DFT results

| Compound | Space group | Functional | Mean distance from W to its 8 nearest neighbours [Å] | Mean distance from Mo to its 8 nearest neighbours [Å] |
|---|---|---|---|---|
| Nb-Ta-Mo-W compound Nb2TaMo2W4 | C2/m | DFT (r2SCAN) | 2.770 | 2.767 |